Simulation summary

[DFT-r2SCAN] TiPt6Pd [P4/mmm], at 15 GPa: frequency of the lowest Γ-point optical mode (negative values denote imaginary frequencies) = 94.18 cm-1
[DFT-HSE06] Pd3FeZn2 [P4/mmm], on the lattice of Pd3FeCu2: computed band gap = 0.00 eV
[DFT-HSE06] tetragonal Ti3WAu2 [P4/mmm] (remark: doubtful): maximum site-projected spin moment = 0.984 μB
[SevenNet-l3i5 (machine-learned potential)] cubic LiLuNiSn [F-43m], (001)-plane biaxial strain: -1%: frequency of the lowest Γ-point optical mode (negative values denote imaginary frequencies) = 113.6 cm-1
[DFT-HSE06] MgTiCu2 [Fm-3m]: average DOS within approximately ±0.2 eV of the Fermi level = 0.388 states/eV per atom, average Fermi velocity = 5.564 10⁵ m/s
[PET-MAD-S 1.6 (machine-learned potential)] trigonal BaLaZn2Sb2 [P-3m1]: frequency of the lowest Γ-point optical mode (negative values denote imaginary frequencies) = 66.44 cm-1
[DFT-PBEsol] tetragonal CsAgMgTe2 [I-4m2]: frequency of the lowest Γ-point optical mode (negative values denote imaginary frequencies) = 44.83 cm-1, average high-frequency dielectric constant = 6.354, long-wavelength refractive index n_∞ averaged over polarisation directions = 2.521, birefringence Δn (n_e − n_o) = -0.154
[DFT-r2SCAN] NaIn2Cl3 [Immm]: mass per unit volume = 3.478 g/cm^3, ⟨d_NN⟩ = 2.891 Å, a-axis lattice constant = 4.010 Å, b lattice parameter = 6.011 Å, unit-cell parameter c = 14.22 Å, mean distance between the chlorine site and the 6 closest atoms = 3.086 Å